Ra(OH)2·H2O (P21/m) / r2SCAN + spin-orbit coupling / valence spin splitting: 0.00 meV / valence spin splitting coefficient α: 0.00 eV Å / conduction spin splitting: 0.00 meV / conduction spin splitting coefficient α: 0.00 eV Å
triclinic C₈H₆CrO₄ (P1̄, triclinic) / r2SCAN + spin-orbit coupling / valence spin splitting: 0.00 meV / valence spin splitting coefficient α: 0.00 eV Å / conduction spin splitting: 0.00 meV / conduction spin splitting coefficient α: 0.00 eV Å
tetragonal CaPdF₄ (I4̄m2, tetragonal) / r2SCAN + spin-orbit coupling / valence spin splitting: 0.00 meV / conduction spin splitting: 7 meV
monoclinic NaCuRe₂O₈ (C2/m, monoclinic) / r2SCAN + spin-orbit coupling / valence spin splitting: 0.00 meV / valence spin splitting coefficient α: 0.00 eV Å / conduction spin splitting: 0.00 meV / conduction spin splitting coefficient α: 0.00 eV Å